First-principles data

ordered W0.4Mo0.6N [P-6m2] was studied in DFT-PBEsol, where its density of states within about 0.4 eV of the Fermi energy equals 0.548 states/eV per atom.
Ir2PtNiSi4 [Pm] was studied in DFT (r2SCAN), where its density of states within about 0.4 eV of the Fermi energy equals 0.200 states/eV per atom.
Within DFT-PBEsol, the (001) surface of orthorhombic CuS [Cmcm] (21.9 Å film) (remark: doubtful: it includes the strain energy of another functional's geometry) is found to have a surface energy of 0.77 J m⁻².
Within PW91, a slab cut parallel to the (001) plane of intermetallic YNi (thickness ≈ 11 Å, Cr substituted for the outermost Ni) is found to have a WF of 2.65 eV.